Calculated properties

Compound & Space group & Theory & Result \\
\hline
B1 Cu2 Ga1 Se4 & I-4, No. 82 & DFT-HSE06 & calculated band gap 2.11 eV \\
Fe2CrBr8 & Cm & r2SCAN+U+rVV10 & electron mass (along b) 36 m_e; electron mass (along c) 48 m_e \\
Y2RhCuAl4 & Amm2 & DFT-r2SCAN & mean Bader basin volume (Y) 16.1 Å³; mean Bader basin volume (Rh) 33.4 Å³; mean Bader basin volume (Cu) 25.4 Å³; mean Bader basin volume (Al) 14.3 Å³ \\
Sr-Au-Zn-Al compound SrAu4ZnAl2 & R-3m, No. 166 & DFT-r2SCAN & calculated band gap with spin-orbit coupling 0.00 eV \\
rubidium sodium cadmium sulfide RbNaCd3S4 & Cm, No. 8 & r2SCAN+rVV10 & field gradient Vzz (Rb) 3.32 ×10²¹ V/m²; field gradient's asymmetry (Rb) 0.78; quadrupole coupling size (Rb) 10.7 MHz; highest NQR line (Rb) 5.88 MHz; field gradient Vzz (Na) 1.59 ×10²¹ V/m²; field gradient's asymmetry (Na) 0.33 \\
cobalt niobium sulfide CoNb2S4 & Pnnm, No. 58 & DFT-r2SCAN & plasma frequency 0.84 eV; rms Fermi velocity 1.55 ×10⁵ m/s; resistivity times mean free path 123 ×10⁻¹⁶ Ω m²; lowest plasma frequency 0.72 eV; highest plasma frequency 1.02 eV; resistivity times mean free path along best axis 85.4 ×10⁻¹⁶ Ω m² \\
Sc5HfCu6 & Cmmm & DFT-r2SCAN & states at the Fermi level per eV per atom of its element (Sc 3d) 0.69; states at the Fermi level per eV per atom of its element (Hf 5d) 0.91; states at the Fermi level per eV per atom of its element (Cu 3d) 0.098 \\
Cr-Pd-Cu compound CrPd4Cu & P4/mmm, No. 123 & DFT-r2SCAN & quadrupole coupling size (Cu) 4.90 MHz; highest NQR line (Cu) 2.45 MHz \\
Sc-Pd-Cu compound Sc4Pd2Cu3 & C2/m, No. 12 & DFT-r2SCAN & unscreened plasma energy of free electrons 3.81 eV; least unscreened plasma energy over polarisations 3.60 eV; lowest plasmon 12.17 eV; plasmonic quality −ε1/ε2 at 633 nm 0.39; sunlight absorbed by an opaque piece 43 %; daylight through a 10 nm film 43 % \\
Ca2CdO2Cl2 & C2/m & DFT-r2SCAN & elastic constant (C46) -3.3 GPa \\
Ag3CrS4 & I-42m & DFT-r2SCAN & energy of formation -0.30 eV per atom \\
silver zinc iron fluoride AgZnFeF6 & P-31c, No. 163 & r2SCAN+U & bulk over shear modulus 3.33; longitudinal sound speed 4.06 km/s; transverse sound speed 1.88 km/s; mean sound speed 2.12 km/s; Debye temperature 263 K; minimum lattice thermal conductivity 0.76 W/(m K) \\
La-Mg-Au-Zn compound LaMgAuZn & F-43m, No. 216 & DFT-r2SCAN & calculated band gap with spin-orbit coupling 0.00 eV \\
iron titanium oxide Fe5Ti3O12 & P1, No. 1 & r2SCAN+U & energy above hull 28 meV/atom; density 4.89 g/cm³ \\
B4 Cu1 O10 Sc2 & P2_1/c, No. 14 & r2SCAN+U & nearest neighbours (B–O) 1.43 Å; nearest neighbours (Cu–O) 1.92 Å; nearest neighbours (Sc–O) 2.04 Å \\
zirconium tin sulfide Zr5Sn3S & P6_3/mcm, No. 193 & DFT-r2SCAN & permittivity at 633 nm (ε1) 4.4; permittivity at 633 nm (ε2) 19 \\